Calculated properties

With TASK, we obtain for a regular O atom (as a self-trapping site) near the interface of amorphous Al2O3 on amorphous InGaZn4O7 (z = 3.0 Å into a-Al$_{2}$O$_{3}$ (z = 0 at interface 1), bonding neighbors: 2 Al) (remark: one site in one model; shallow levels aren't counted) a stable defect charge from VBM to CBM of amorphous InGaZn$_{4}$O$_{7}$ of 0.00 e.